Computed values

| Formula | Symmetry | Case | Theory | Remark | Result |
|---|---|---|---|---|---|
| reaction [TiO(C₂H₅NO₂)(H₂O)₄]²⁺ ⇌ [Ti(C₂H₅NO₂)(OH)₃(H₂O)₂]⁺ + H⁺ in aqueous solution | - | ligand, in any protonation state: glycinate | ωB97M-V/C-PCM//B3LYP-D4 with no outer waters and a literature proton hydration energy | the same calculation in ωB97M-V/SMD missed its lab check | pK_a at 25 °C -9.6 |
| gas-phase dissociative electron attachment e⁻ + SiCpF → SiF⁻ + Cp | - | - | PBE0-D3(BJ)//ωB97X-D3(BJ) | not checked against measurements | 0 K thermochemical limit for the reaction 2.36 eV |
| bixbyite In₂O₃ | - | C-C pair (CO–CO), global-minimum configuration found for each charge state | DFT (r2SCAN) | not checked against measurements | E(4+/2+) - E_VBM 0.59 eV; ∂(ε(+4/+2) − E_VBM)/∂P -39 meV/GPa; rate of change with pressure of EC − ET for the (+4/+2) level 73 meV/GPa |
| Ru in place of one Si atom 0.3 Å below the Ni/Si-terminated NiSi(111) surface | - | axes b < a < c, Ru relaxes off the site | RPBE on rescaled rev-vdW-DF2 geometries | the same calculation in rev-vdW-DF2 missed its lab check on pure metals; a host atom moved far off its site | Ru-for-Si substitution energy vs. solid ruthenium and silicon 1.20 eV; segregation energy relative to the equivalent site 4.9 Å below the surface (negative if this site is favored) -1.05 eV |
| clean, OH-free siloxane surface of α-quartz SiO₂(0001) | - | reaction H2O → OH* + H* (dissociative adsorption), slab area 1.44 nm² per cell | r²SCAN+rVV10 | the saddle covers only part of the step | TS bond length of the new H-O bond 1.05 Å; TS bond length of the new O-Si bond 1.79 Å; TS bond length of the scissile H-O bond 1.47 Å; TS bond length of the scissile O-Si bond 1.78 Å; imaginary wavenumber of the transition state (lower limit) 446 1/cm |
| a-In–Ga–Zn–O with cation ratio In:Ga:Zn = 2:1:2 | - | O atom (bonded to 2 In, 1 Ga and 1 Zn; to 2 In and 1 Ga without the defect; 1.72 Å from the defect) at interstitial H (charge -1; as a hydroxyl; nearest metals Ga at 2.3 Å, In at 2.4 Å, In at 2.6 Å, Zn at 2.7 Å and In at 2.9 Å) | DFT (r2SCAN) | such values missed their lab check; a learned potential made the glass; metals trap two of the electrons, and in HSE06 such forms are almost never as stable as charge +1 | ¹⁷O quadrupole coupling C_Q (eQV_zz/h) -3.84 MHz; EFG tensor asymmetry 0.83 |
| O interstitial in an amorphous Ga-Zn mixed oxide (Ga:Zn = 5:1 by moles of metal) | - | at a site where it rests at charge 0 as a peroxide ion, with O bonded to Ga at 1.94 Å, Ga at 2.27 Å, and O bonded to Ga at 1.92 Å, Zn at 2.25 Å, Ga at 2.32 Å, Fermi level at the conduction band minimum, against ½O2 | DD-PBE0 | a learned potential made the glass; not checked against measurements, and a related check on crystals missed; one site in one model | formation energy of the defect in the 0 charge state 1.42 eV; formation energy of the defect in the -2 charge state -3.46 eV |
| CH₃CNCH₃* → CH₃NCCH₂* + H* on Al/Ni-terminated NiAl(110) | - | - | optB88-vdW//rev-vdW-DF2 | not checked against measurements | ΔE_rxn (species adsorbed separately) 0.25 eV |
| gaseous PtBr(CO) | - | name: bromo(carbonyl)platinum | PBE0-D3(BJ)//ωB97X-D3(BJ) | not checked against measurements; includes a large, rough spin-orbit shift | vertical electron affinity (VEA) 3.30 eV; EA_ad 3.50 eV |
| 4H-CSi | P6₃mc | Be substituting for C (BeC), 4H polytype, Be displaced from the quasi-cubic C site into a vacancy-interstitial-like configuration, q = +4, defect density 1e20 cm^-3, without phonon-carrier scattering | HSE06 (partly with r²SCAN force constants) + T-matrix and Boltzmann transport | the same calculation in r2SCAN missed its lab check on dopants that give free carriers; from a small supercell, whose images affect the defect strongly | average mass-only phonon-defect scattering rate at 2 THz 0.00079 ns⁻¹; average mass-only phonon-defect scattering rate at 3 THz 0.0040 ns⁻¹; average mass-only phonon-defect scattering rate at 4 THz 0.013 ns⁻¹; average mass-only phonon-defect scattering rate at 6 THz 0.071 ns⁻¹; average mass-only phonon-defect scattering rate at 8 THz 0.28 ns⁻¹; average mass-only phonon-defect scattering rate at 12 THz 0.51 ns⁻¹ |
| SiHCl₃ on mixed F/NH-terminated β-Si₃N₄(0001), 6.0 F and 6.0 NH per nm² | - | molecular adsorption, coverage 0.67 nm⁻² | ωB97M-V//r²SCAN+rVV10 | not checked against measurements | energy of adsorption, negative when adsorption is favorable -0.50 eV |
| rearranged form of bare C54-TiSi2(001), after adsorbing 3.8 Cl per nm² | - | reaction 1/2 Cl2(g) → Cl(surface), 1.57 nm^2 surface supercell | r²SCAN+rVV10 | not checked against measurements; a rebuilt layer, which a real surface needn't reach | ΔEr averaged over coverage from 0 to this value -2.79 eV; average ΔE of reaction over the coverage range from 0.6 per nm² to the present coverage -2.76 eV |
| a-InGaZnO₄ | - | Ga atom (bonded to 4 O; 3.99 Å from the defect) at an O vacancy holding one H (charge +1; as H on metal; the missing O was bonded to 1 In, 1 Ga and 2 Zn; nearest metals Ga at 2.0 Å, Zn at 2.2 Å, Zn at 2.4 Å, In at 3.0 Å and Ga at 3.1 Å) | DFT (r2SCAN) | not checked against measurements; a learned potential made the glass; without the cell's charged background, about 0.2 eV higher per unit of positive charge; with the core hole its sign may differ | Ga 1s binding energy shift in the initial-state approximation, relative to the Ga mean in the pristine film 0.15 eV; initial-state contribution to the Ga 1s binding energy shift, referenced to the same atom with no defect present -0.01 eV |
| gaseous NH⁻ | - | doublet, anion of: imidogen | ωB97X-D3(BJ) | - | Hirshfeld atomic charge of N -0.93 e; Hirshfeld atomic charge of H -0.07 e; Hirshfeld spin on N 0.95; Hirshfeld spin on H 0.05 |
| electron-impact dissociative attachment of SiH₂BrI gas forming SiHBrI and H⁻ | - | - | CCSD(T)//ωB97X-D3(BJ) | not checked against measurements | 0 K thermochemical limit for the reaction 3.03 eV |
| an isolated pair of neutral Mg and Tc atoms | - | lowest electronic state found, relative to the separate atoms | scalar-relativistic LDA | not checked against measurements | V(r = 0.5 Å) 1009.7 eV; V(r = 0.6 Å) 559.9 eV; V(r = 0.7 Å) 336.8 eV; V(r = 0.8 Å) 214.4 eV; V(r = 0.9 Å) 140.0 eV; V(r = 1 Å) 91.38 eV |
| clean W(110) surface | - | reaction Hf(NMe2)4 → C8H23HfN4* + H* (by C-H scission; Hf(NMe2)4 = tetrakis(dimethylamido)hafnium), simulation cell cross-section 1.13 nm² | RPBE//r²SCAN+rVV10 | r2SCAN+rVV10 missed its lab check on barriers | reaction barrier from the adsorbed state 0.41 eV; energy of the transition state with respect to the separated reactants 0.22 eV |
| Ir | Fm-3m | Cl trapped at a vacancy, Cl next to 9 Ir | DFT (r2SCAN) | not checked against measurements; the small cell strains the interstitial, raising its energy | Eb of interstitial Cl to the vacancy (no ZPE, Eb > 0 for attraction) 5.51 eV; ZPE-corrected binding energy of interstitial chlorine to the vacancy (positive for attraction) 5.56 eV |
| fluorinated β-Ga₂O₃ (010) surface with an F coverage of 11.6 nm⁻² | - | ligand transfer F* + HI → I* + HF, which hands I to a top Ga atom (originally bonded to 3 F and 2 O), 1.37 nm^2 surface supercell | rev-vdW-DF2//r²SCAN+rVV10 | not checked against measurements; the surface is metastable, as it has a lower form | E_ads before reaction (negative = bound) -0.67 eV; energy of the adsorbed products relative to the separated reactants, before desorption -1.20 eV; E_rxn for the most stable form of the surface found, isolated reactants to isolated products -0.75 eV |
| clean Si(111)-2×2 with adatoms | - | band of the antisymmetric Si-H stretch of SiH3 bonded to Si (4 modes per cell) at the reacting site after the step Si2H6(g) → SiH3* + SiH3* (at an adatom and the nearest rest atom (bare Si and bare Si)), supercell cross-section 1.5 nm² | rev-vdW-DF2 | not checked against measurements; the product may have lower forms | IR intensity per cell with the field normal to the surface 1.5 km/mol |
| perovskite SrTiO3 with 1 Hf for Ti in 4 formula units | - | stress-free, space group P1, pseudocubic axes a ≤ b ≤ c, single domain at 0 K and fixed strain | DFT-PBEsol | the same calculation in r2SCAN+rVV10 missed its lab check; functionals disagree over twofold along one direction; the cell is polar, so this may be a frozen ferroelectric's response; omits the quantum motion that keeps real SrTiO3 non-polar | smallest principal static dielectric constant εs,min 52.5; intermediate principal value of the static permittivity tensor 112; largest principal static dielectric constant 128 |
| a free-standing (100) film of 6 cation layers cut from non-polar orthorhombic (Pbcn) HfO2 | - | indexed on a 4.9 × 5.7 × 5.2 Å cell, at -3% biaxial strain, bare | r²SCAN+rVV10 | not checked against measurements; the film left that phase as it relaxed, and what it became depends on the search | (E_slab − N·E_bulk)/(2A), with E_bulk at the same strain as the slab 1.864 J/m2; energy relative to the unstrained bulk monoclinic (P21/c) phase 696.1 meV per cation; absolute vacuum-level difference between the two surfaces 0.00 eV |
| gas-phase dissociation AlCl2(Me-amd)⁺ → AlCl2 + Me-amd⁺ (rearranged) | - | Me-amd: N,N'-dimethylacetamidinato | ωB97M-V//ωB97X-D3(BJ) | not checked against measurements | dissociation energy D_0 5.23 eV |
| Si–O bond cleavage in SiF₃-OSiH₃ (a cluster model of SiO₂) by NH₂O⁻ in aqueous solution | - | 3 additional explicit H₂O, etchant at 1 mol L⁻¹, associative reaction path | ωB97M-V/SMD//B3LYP-D4 | this method missed its lab check | ΔE_elec of the reactant complex vs. separated reactants -10.3 kJ/mol; electronic energy of formation of the first intermediate (adduct) from the isolated reactants -102.1 kJ/mol; electronic energy of the second transition state relative to the separated reactants (Si-O forms and H transfer) -89.4 kJ/mol; INT2 (adduct) electronic energy relative to infinitely separated reactants -169.5 kJ/mol; electronic energy of the third saddle point (Si-N breaking) relative to the separated-reactant limit -134.2 kJ/mol; relative electronic energy of intermediate 3 (adduct, separated reactants as zero) -160.6 kJ/mol |
| wurtzite GaN with Zn on 6.25% of the cation sites and Mo on 2.08% of the cation sites | - | stress-free, one quasi-random Ga44Zn3MoN48 cell | DFT-PBEsol | the same calculation in HSE06 missed its lab check | calculated E_gap (counting any defect levels) 0.89 eV |
| a regular O atom near the interface of amorphous SiO2 on amorphous InGaZnO4 | - | 5.6 Å into the amorphous SiO2 from interface 1, total charge +1, reaction: O-H → H on another O, sought towards the channel's middle | DFT (r2SCAN) | one path at one site in one model; the products have a lower arrangement; only H's modes are counted; not checked against measurements | zero-point energy correction to the forward activation energy, with hydrogen -0.139 eV; zero-point energy of the transition state minus that of the reactant state, with deuterium -0.099 eV; ZPVE correction to the reverse reaction barrier with H -0.132 eV; ZPE(transition state) − ZPE(final state) for deuterium -0.093 eV; zero-point energy correction to the reaction energy, with hydrogen -0.007 eV; ZPE correction to the reaction energy (D) -0.005 eV |
| gallium nitride (GaN) | - | Fe substituting for Ga (FeGa), spin-5/2 defect with charge 0 in a roughly C_3v configuration | PBEsol on HSE06 geometries | - | total spin population on the Fe atoms 3.83 electrons; total spin population on the Ga atoms 0.18 electrons; total spin population on the N atoms 0.99 electrons |
| second transition state in the aqueous oxidation of the Ge-Ge bond of Ge(GeH3)F2-GeH3 (a cluster model of germanium) by peracetic acid | - | 3 further explicit waters, etchant at 1 mol/L, multistep oxidation; at this point: Ge-O forms, Ge-Ge breaks and O-O breaks | ωB97M-V/SMD//B3LYP-D4 | - | WBI of the Ge–Ge bond to the leaving group 0.69; central Ge atomic charge (IAO) 1.07 e; IAO-derived partial atomic charge on the Ge being displaced 0.28 e |
| electron-impact fragmentation of CrOCl₂ gas into the cation CrOCl⁺ and the atomic anion Cl⁻ | - | - | B2GP-PLYP-D3(BJ)//ωB97X-D3(BJ) | not checked against measurements; spin-contaminated; a ground state's spin is unsure | 0 K thermochemical limit for the reaction 9.63 eV |
| Al₂O₃ on the As-terminated GaAs(001) surface | - | model's only As atom bonded to two Ga, one Al and one H in the GaAs in a stack | PBEsol on HSE06 geometries | atoms' shifts narrowly missed their lab check; one small model of the interface | initial-state As 3d binding-energy shift (relative to the mean line inside the GaAs) -0.36 eV |
| alpha-Al₂O₃ | - | C-Ga pair (CO–GaAl), charge -2, C1 symmetry, local vibrational mode: the highest of 2 | DFT (r2SCAN) | the structure may be metastable in r2SCAN | kinetic energy distribution (KED) fraction for the C atom in the defect 0.83; mode kinetic energy fraction on Al at 1.88 Å from the defect's C 0.07; angle between the c axis and the displacement of the defect C atom 50 ° |
| bare TiN(100) | - | TiI4 adsorbed, 1.16 nm² cell | transition-state theory on r²SCAN+rVV10 | not checked against measurements | Arrhenius Ea for molecular desorption at 250 °C 4.38 eV; log10 of the prefactor of molecular desorption in s⁻¹ at 250 °C 18.4; log10 of the molecular desorption rate constant in s⁻¹ at 150 °C -33.8; log10 of the molecular desorption rate constant in s⁻¹ at 250 °C -23.8; log10 of the molecular desorption rate constant in s⁻¹ at 350 °C -17.0; log10 of the molecular desorption rate constant in s⁻¹ at 450 °C -12.2 |